{"compound": "TiO2 in the amorphous state", "system": "one triplet O2 molecule", "method": "PBE0-D3(BJ) on r2SCAN+rVV10 geometries", "remark": "not checked against measurements; a learned potential made the glass; the search can miss sites where the gas takes an electron or reacts", "median lowest-site insertion energy E_ins (5 cells, free-gas reference, negative = bound) [eV]": 0.97}